Calculated properties

We ran RPBE ΔSCF on r2SCAN+rVV10 geometries on a surface Ta atom (bonded to 10 Ta, and to 2 C of the adsorbate; 0.1 Å above the adsorbate-free surface's top heavy atom; one of 3 alike) beside the adsorbed product of the step RuCp2 → Ru(C5H5)* + C5H5* on pristine tantalum (110) substrate (coverage 0.81 per nm²) (remark: its lab check passed, but had no case like this; the product may have lower forms) and found that its EB(Ta 4f7/2) (EF = 0, calibrated to one experimental line) is 22.18 eV and its Ta 4f7/2 BE shift from the substrate signal is 0.61 eV.
We ran r2SCAN ΔSCF on r2SCAN+rVV10 geometries on a surface Ta atom (bonded to 5 N and H, and to C of the adsorbate; 0.6 Å below the adsorbate-free surface's top heavy atom; one of 2 alike) beside intact adsorbed AlEt3 on bare cubic TaN(100), distorted (coverage 0.65 per nm²) (remark: its lab check passed, but had no case like this; the thin slab distorts; the surface is metastable, as it has a lower form; the slab is probably too thin, so it may be 0.4 eV off; its calibration, in a metal, may not carry over) and found that its EB(Ta 4f7/2) (EF = 0, calibrated to one experimental line) is 23.87 eV.
We ran r2SCAN ΔSCF on r2SCAN+rVV10 geometries on a Ta atom (in a molecule with no bond to the surface; bonded to 5 N) of intact adsorbed Ta(NMe2)5 on β-Si3N4(0001) with 6.0 NH2 and 6.0 NH per nm² (coverage 0.67 per nm²) (remark: its lab check passed, but had no case like this; its calibration, in a metal, may not carry over; less sure for a transition metal in a compound) and found that its Ta 4f7/2 binding energy (referenced to the vacuum level of the adsorbate-free surface, calibrated to one measured line) is 28.63 eV.
When a Ta atom (in C8H24N4Ta; bonded to 4 N, and to 2 O of the surface) of the adsorbed product of the step O-H* + Ta(NMe2)5 → O-Ta(NMe2)4* + HNMe2 on (1̄11)-oriented monoclinic HfO₂ with a hydroxylated surface holding 2.3 terminal OH, 2.3 bridged OH and 2.3 H₂O per square nanometre (coverage 0.76 per nm²) is calculated with HSE06 ΔSCF on r2SCAN+rVV10 geometries (remark: its lab check passed, but had no case like this; its calibration, in a metal, may not carry over; the product may have lower forms; less sure for a transition metal in a compound), the Ta 4f7/2 binding energy (referenced to the vacuum level of the adsorbate-free surface, calibrated to one measured line) is 30.24 eV.